According to ωB97M-V//ωB97X-D3(BJ), the gas-phase reaction SiCl(CH3)3 + Si(NH2)(OSiH3)3 → Si(CH3)3(NH2) + SiCl(OSiH3)3 (second reactant: a molecular model of an amino group on oxide; surface modeled: silicon oxynitride) (remark: not checked against measurements) has a Gibbs free energy of reaction at 100 °C and 1 bar of 24.0 kJ/mol, a Gibbs free energy of reaction at 200 °C and 1 bar of 23.7 kJ/mol, a Gibbs free energy of reaction at 300 °C and 1 bar of 23.5 kJ/mol and a Gibbs free energy of reaction at 400 °C and 1 bar of 23.3 kJ/mol. At the ωB97M-V//ωB97X-D3(BJ) level, the gas-phase oxidative addition MoCp2 + H2O → MoHCp2(OH) (remark: this method missed its lab check on transition metals' reaction enthalpies) shows a Gibbs free energy of reaction at 100 °C and 1 bar of -0.1 kJ/mol, a Gibbs free energy of reaction at 200 °C and 1 bar of 16.3 kJ/mol and a Gibbs free energy of reaction at 300 °C and 1 bar of 32.5 kJ/mol.